Simulation summary

rev-vdW-DF2 gives the band of the antisymmetric deformation of CH3 bonded to Al (4 modes per cell) at the reacting site before the step O-H* + O-AlMe2* → (O)2AlMe* + CH4 (earlier: AlMe3 monomer binds at O-H and loses Me as CH4) on a-InGaZnO4 surface at a coverage of 6.9 OH/nm² (1.2 nm² surface cell) (remark: not checked against measurements; one small patch, and a learned potential made the glass) an infrared intensity per cell for polarization perpendicular to the surface of 2.4 km/mol.
GGA-PBEsol gives the band of the symmetric Ru-C stretch of CH3 bonded to three Ru (3 modes per cell) at the reacting site after the step AlMe2* → AlMe* + Me* (earlier: AlMe3 monomer dissociates at its bond to Me) on bare Ru(0001) (1.0 nm² cell) (remark: not checked against measurements; one Me had left the Al atom beforehand, which the equation doesn't show; the product may have lower forms) an infrared intensity per cell for polarization perpendicular to the surface of 0.3 km/mol.
rev-vdW-DF2 predicts that the band of the bend of MoH bonded to three Cl and O (one mode per cell) at the reacting site after the step O-MoCl4* + SiH4 → O-MoHCl3* + SiH3Cl (earlier: MoCl5 binds at O-H and loses Cl as HCl) on α-cristobalite SiO2(101) with 4.9 single silanols per nm² (1.6 nm² cell) (remark: not checked against measurements; the product may have lower forms) has an infrared intensity per cell for polarization perpendicular to the surface of 0.1 km/mol.
GGA-PBEsol gives the band of the scissor of NH2 bonded to Si (one mode per cell) at the reacting site before the step N-HfCl3* + N2H4 → N-HfCl2(NHNH2)* + HCl (earlier: HfCl4 binds at N-H and loses Cl as HCl) on β-Si3N4(0001) with surface densities of 6.0 nm⁻² for NH2 and 6.0 nm⁻² for NH (1.5 nm² surface cell) (remark: not checked against measurements; rough, from few k-points) an infrared intensity per cell, sum of the two in-plane polarizations of 12 km/mol.
r²SCAN+rVV10 gives the band of the O-H stretch of hydrogen-bonded OH bonded to two Al (the higher in wavenumber of 2 such; one mode per cell) at the reacting site before the step O-H* + O-Hf(OH)3* → (O)2Hf(OH)2* + H2O (earlier: HfCl4 binds at O-H and loses Cl as HCl, then H2O replaces the grafted group's Cl with OH, releasing HCl (three times)) on OH-terminated α-Al2O3(0001) with 15.3 bridging OH nm⁻² (1.4 nm² surface cell) (remark: not checked against measurements) an infrared intensity per cell for polarization perpendicular to the surface of 99 km/mol.
rev-vdW-DF2 predicts that the band of the Hf-Cl stretch of Cl bonded to Hf (mixed with the motion of the slab's own bonds; the lower in wavenumber of 2 such; 2 modes per cell) at the reacting site before the step HfCl3* → HfCl2* + Cl* (earlier: HfCl4 dissociates at its bond to Cl) on bare Si(100), with buckled dimers (p(2×2)) (1.2 nm² cell) (remark: not checked against measurements; less sure, as it couples to atoms that were held) has an infrared intensity per cell for polarization perpendicular to the surface of 3.0 km/mol.
GGA-PBEsol predicts that the band of the bend of NH bonded to C and two Cu (mixed with the skeletal bend at CH bonded to two C; skeletal bend at C bonded to two C and N; the 4th highest in wavenumber of 4 such; one mode per cell) at the reacting site after the step aniline → NHPh* + H* (aniline dissociates at a bond to H) on pristine Cu(111) (0.9 nm² surface cell) (remark: not checked against measurements; the product may have lower forms) has an infrared intensity per cell for polarization perpendicular to the surface of 0.3 km/mol.
rev-vdW-DF2 gives the band of the antisymmetric Zr-O stretch of O bonded to Hf and three Zr (mixed with the Zr-O stretch of O bonded to Hf and two Zr; one mode per cell) at the reacting site after the step HfCl3* → HfCl2* + Cl* (earlier: HfCl4 dissociates at its bond to Cl) on adsorbate-free monoclinic ZrO2(-111) (1.3 nm² surface cell) (remark: not checked against measurements; the product may have lower forms; less sure, as it couples to atoms that were held) an infrared intensity per cell for polarization perpendicular to the surface of 0.5 km/mol.